{"compound": "rock-salt CaSe", "system": "uniaxial strain ∥ [001]: +2%", "method": "GGA-PBE", "energy relative to the unstrained cell [meV/atom]": 3.013, "uniaxial stress, positive in tension [GPa]": 1.770}